With r²SCAN, we obtain for the neutral point defect V_{Cl} in Eu2H3Cl (P-3m1, No. 164) (24-atom supercell) a calculated gap between filled and empty levels of 0.000 eV.
With vdW-DF2, we obtain for a neutral Cu interstitial in Pt2S3Se (P3m1) (36-atom cell) a calculated gap between filled and empty levels of 0.000 eV.